Computed values

[HSE06 hybrid DFT] an O vacancy with added SH near the interface of amorphous SiO2 on amorphous InGaZnO4, 0.8 Å into the amorphous InGaZnO4 from interface 1 (remark: one site in one model; a metastable level; the passivant doesn't stay bonded at the defect; includes a wider rearrangement of the stack; this method missed its lab check): transition level above valence band of amorphous InGaZnO4 (+2/+1) = 1.08 eV
[harmonic transition-state theory on rev-vdW-DF2] reaction AlH3(N(CH3)3)* → AlH3* + N(CH3)3* on Al-terminated RuAl(100) precovered with 2.5 (EtCp) per nm², slab cell with a surface area of 1.61 nm² (remark: this method missed its lab check on clean surfaces' barriers; the barrier may be too high, as the path starts above the reactants' lowest state; the layer rearranges into a higher form than its reference, and a lower one may exist; the search may have missed a lower arrangement of the layer; any barrier to entering the layer is left out; only an estimate, as no saddle converged; may be too fast, as any rise to the separated fragments isn't counted): log10 of the reaction probability per collision from the gas (300 °C, if the layer doesn't block it) = 0.0
[PBE0-D3(BJ)//ωB97X-D3(BJ)] the gas-phase dissociative ionization e⁻ + Nb(O)Et3 → NbEt3⁺ + O + 2 e⁻ (remark: not checked against measurements): thermochemical threshold energy at 0 K = 13.02 eV
[LAK with a full core hole on r2SCAN geometries] a-InGaZnO₄ cooled at a rate of 3 × 10¹² K/s, O atom (of a hydroxyl; neighbours Ga at 1.89 Å (which has 4 O), Zn at 2.03 Å (4 O), Zn at 2.13 Å (5 O); H at 1.018 Å; 1.02 Å from the defect) at interstitial H (charge +1; as a hydroxyl; nearest metals Ga at 2.2 Å, Zn at 2.4 Å, Zn at 2.4 Å, Zn at 2.5 Å and In at 2.7 Å), broadening of 1 eV, energy axis shifted so the ZnO peak matches experiment (remark: not checked against measurements; a learned potential made the glass): peak cross-section of the O K-edge absorption (the only peak) = 1.57 Mb